Simulation summary

At the PBE level, ordered Ge0.5Sn0.5O2 (space group I4_1md) shows a density of 6.338 g/cc, an average nearest-neighbor distance ⟨dNN⟩ of 1.934 Å, a unit-cell edge length a of 6.601 Å, a c-axis lattice parameter of 6.141 Å and an average distance from the Sn site to its 6 nearest neighbors of 2.061 Å. According to PBE, InAlO3 (space group I4/mcm) has a density of 6.166 g/cc, an average nearest-neighbor distance ⟨dNN⟩ of 1.955 Å, a unit-cell edge length a of 5.322 Å, a c-axis lattice parameter of 7.220 Å and an average distance from the In site to its 4 nearest neighbors of 2.233 Å. Measurements on SnSb (phase not stated) find a density of 6.94 g/cm³. At the r²SCAN level, CsCl-type SnSb (space group Pm-3m) shows a density of 7.410 g/cc, an average nearest-neighbor distance ⟨dNN⟩ of 3.271 Å, a unit-cell edge length a of 3.777 Å and an average distance from the Sn site to its 8 nearest neighbors of 3.271 Å. At the PBE level, CsBiO2 (space group R-3m) shows a density of 7.545 g/cc, an average nearest-neighbor distance ⟨dNN⟩ of 2.626 Å, a unit-cell edge length a of 3.712 Å, a c-axis lattice parameter of 20.69 Å and an average distance from the Cs site to its 6 nearest neighbors of 3.077 Å. Measurements on unstrained Fe (Im-3m) find a density of 7.874 g/cm³ (at STP). At the PBEsol level, α-iron (-1.2% [001] uniaxial strain) shows a density of 8.604 g/cc, an average nearest-neighbor distance ⟨dNN⟩ of 2.410 Å, a d_min(Fe–first shell) of 2.410 Å, a longest Fe bond length in the first coordination shell of 2.410 Å and a ⟨ε⊥⟩ of 0.398 %. In experiments on TiSe (P63/mmc), a = 3.57 Å (hP4). At the PBE level, NiAs-type titanium monoselenide (space group P6_3/mmc) shows a density of 6.111 g/cc, an average nearest-neighbor distance ⟨dNN⟩ of 2.607 Å, a unit-cell edge length a of 3.416 Å, a c-axis lattice parameter of 6.821 Å and an average distance from the Se site to its 6 nearest neighbors of 2.607 Å. When ZnO (Fm-3m) is measured, the density is 6.91 g/cm³ (rock salt) and a = 4.275 Å (rocksalt, high-pressure phase, zero-pressure cell, X-ray diffraction). At the r²SCAN level, rock-salt ZnO (space group Fm-3m) shows a density of 6.902 g/cc and a unit-cell edge length a of 4.278 Å. According to PBEsol, ordered Ga0.5In0.5N (space group P-6m2) has a density of 6.733 g/cc, an average nearest-neighbor distance ⟨dNN⟩ of 2.058 Å, a unit-cell edge length a of 3.564 Å, a c-axis lattice parameter of 4.764 Å and an average distance from the In site to its 3 nearest neighbors of 2.058 Å. At the PBEsol level, AuMnSb (space group I-4m2) shows a density of 9.785 g/cc, an average nearest-neighbor distance ⟨dNN⟩ of 2.741 Å, a unit-cell edge length a of 4.509 Å, a c-axis lattice parameter of 6.239 Å and an average distance from the Au site to its 8 nearest neighbors of 2.741 Å. According to PBEsol, Cs2CuYCl6 (space group Fm-3m) has a density of 3.884 g/cc, an average nearest-neighbor distance ⟨dNN⟩ of 2.745 Å, a unit-cell edge length a of 10.26 Å and an average distance from the Y site to its 6 nearest neighbors of 2.617 Å. At the PBE+D3(BJ) level, rhenium sulfide selenide (space group P-6m2) shows a density of 9.201 g/cc, an average nearest-neighbor distance ⟨dNN⟩ of 2.451 Å, a unit-cell edge length a of 3.157 Å, a c-axis lattice parameter of 24.86 Å and an average distance from the Re site to its 6 nearest neighbors of 2.469 Å. According to PBEsol, LaIn2N3 (space group P-3m1) (P-3m1 atomic arrangement with 17% mixed pairs) has a density of 7.948 g/cc, an average nearest-neighbor distance ⟨dNN⟩ of 2.413 Å, a unit-cell edge length a of 3.453 Å and a c-axis lattice parameter of 16.62 Å. According to PBEsol, HfWN2 (space group P-6m2) has a density of 15.25 g/cc, an average nearest-neighbor distance ⟨dNN⟩ of 2.173 Å, a unit-cell edge length a of 2.941 Å, a c-axis lattice parameter of 5.676 Å and an average distance from the W site to its 6 nearest neighbors of 2.132 Å. According to PBE, Zr2VN3 (space group P-6m2) has a density of 6.815 g/cc, an average nearest-neighbor distance ⟨dNN⟩ of 2.218 Å, a unit-cell edge length a of 3.015 Å, a c-axis lattice parameter of 8.522 Å and an average distance from the Zr site to its 6 nearest neighbors of 2.298 Å. At the PBEsol level, Co2InNi (space group Cmmm) shows a density of 9.564 g/cc, a unit-cell edge length a of 5.186 Å, a c-axis lattice parameter of 2.727 Å and an average distance from the In site to its 12 nearest neighbors of 2.617 Å. According to PBEsol, MnCo3 (space group P4/mmm) has a density of 8.767 g/cc, an average nearest-neighbor distance ⟨dNN⟩ of 2.418 Å, a unit-cell edge length a of 2.775 Å, a c-axis lattice parameter of 5.698 Å and an average distance from the Co site to its 8 nearest neighbors of 2.420 Å. According to rev-vdW-DF2, ordered WSe0.25Te1.75 (space group P3m1) has a density of 9.524 g/cc, an average nearest-neighbor distance ⟨dNN⟩ of 2.707 Å, a unit-cell edge length a of 3.505 Å, a c-axis lattice parameter of 27.98 Å and an average distance from the W site to its 6 nearest neighbors of 2.714 Å. Measurements on TlSe (tetragonal, I4/mcm) find a density of 8.15 g/cm³. At the PBE level, thallium monoselenide (space group F-43m) shows a density of 6.134 g/cc, an average nearest-neighbor distance ⟨dNN⟩ of 2.921 Å, a unit-cell edge length a of 6.745 Å and a shortest Tl nearest-neighbor distance of 2.921 Å. According to r²SCAN, Mg2GeTiO6 (space group Cc) has a density of 3.654 g/cc, an average nearest-neighbor distance ⟨dNN⟩ of 1.817 Å, a unit-cell edge length a of 10.70 Å, a b of 8.872 Å, a c-axis lattice parameter of 5.549 Å and an angle between the a and c axes of the conventional cell of 113.8 °. According to PBEsol, Zr2CO (space group P4/mmm) has a density of 7.153 g/cc, an average nearest-neighbor distance ⟨dNN⟩ of 2.299 Å, a unit-cell edge length a of 3.260 Å, a c-axis lattice parameter of 4.598 Å and an average distance from the O site to its 6 nearest neighbors of 2.303 Å. At the PBE+D3(BJ) level, W3VSe2Te6 (space group Pm) shows a density of 9.105 g/cc, an average nearest-neighbor distance ⟨dNN⟩ of 2.630 Å, a unit-cell edge length a of 6.270 Å, a b of 3.412 Å, a c-axis lattice parameter of 13.01 Å and an angle between the a and c axes of the conventional cell of 90.22 °. When CsCdF3 (Pm-3m) is measured, the density is 5.639 g/cm³ (perovskite (cubic), 298 K, X-ray) and a = 4.465 Å (cubic perovskite). At the LDA level, CsCdF3 (space group Pm-3m) shows a density of 5.989 g/cc, an average nearest-neighbor distance ⟨dNN⟩ of 2.369 Å, a unit-cell edge length a of 4.376 Å and an average distance from the Cd site to its 6 nearest neighbors of 2.188 Å. At the rev-vdW-DF2 level, TaSi4C3Ge2 (space group R3m) shows a density of 5.555 g/cc, an average nearest-neighbor distance ⟨dNN⟩ of 2.087 Å, a unit-cell edge length a of 3.035 Å, a c-axis lattice parameter of 53.35 Å and an average distance from the Ta site to the atoms in its nearest-neighbour shell of 2.102 Å. Experiment gives CsBr (Pm-3m) a density of 4.456 g/cm³ (CsCl structure) and a = 4.29 Å (CsCl type). At the r²SCAN level, B2 cesium bromide shows a density of 4.367 g/cc, an average nearest-neighbor distance ⟨dNN⟩ of 3.746 Å, a unit-cell edge length a of 4.325 Å and an average distance from the Br site to its 8 nearest neighbors of 3.746 Å.